Simulation summary

When monoclinic Ag2Ta2Se5 (space group P21/c, no. 14) is calculated with r2SCAN+rVV10, the V/N is 22.8 Å³/atom.

We ran r2SCAN+rVV10 on tetragonal CuMgNiCoSe4 (space group I-4, no. 82) and found that its highest magnetic moment on any atom is 2.07 Bohr magnetons, its saturation magnetisation μ_0M_s is 0.00 T, its spin polarization ratio at the Fermi energy (absolute value) is 31 % and its energy of the lowest non-ferromagnetic order relative to the ferromagnetic state is -110 meV per magnetic atom.

We ran r2SCAN+rVV10 on monoclinic ScVWO7 (space group P21/c, no. 14) and found that its calculated Eg (direct) is 2.80 eV.

When cubic Cr3Zn (space group Pm-3n, no. 223) is calculated with DFT (r2SCAN), the magnetization M is 0.00 μB per atom.

We ran r2SCAN+U on rhombohedral CaCu3SnTc3O12 (space group R-3, no. 148) and found that its stabilisation energy of the lowest-energy order found (collinear or non-collinear) with respect to the candidate's own magnetic order is 15.2 meV per magnetic atom, its energy gain of noncollinear order at fixed geometry is 16.8 meV per magnetic atom, its angle between the closest noncollinear magnetic moments is 123 deg, its noncollinear stabilization energy relative to the most stable collinear configuration is 13.2 meV per magnetic atom, its noncoplanar energy gain ΔE vs. the lowest collinear or coplanar spin arrangement is 0.0 meV per magnetic atom and its energy of the FM state above the lowest magnetic order (collinear or noncollinear) is 157 meV per magnetic atom.

We ran DFT (r2SCAN) on SrCu3SbO5 (space group P2221) and found that its ρ_calc is 5.73 g/cm^3, its decomposition energy ΔEd (compound minus competing phases) is 75 meV/atom and its crystal binding energy relative to isolated atoms is 4.46 eV/atom.

We ran DFT (r2SCAN) on the (102) surface of tetragonal Mn2Pd6B (space group P4/mmm, no. 123) and found that its surface energy per unit area is 1.65 J m-2.

When cubic Cu12ZrV4Se16 (space group I-43m, no. 217) is calculated with DFT (r2SCAN), the ρ_calc is 5.36 g/cm^3, the decomposition energy ΔEd (compound minus competing phases) is 136 meV/atom, the crystal binding energy relative to isolated atoms is 3.90 eV/atom and the electronic DOS g(EF) is 0.21 per eV per atom.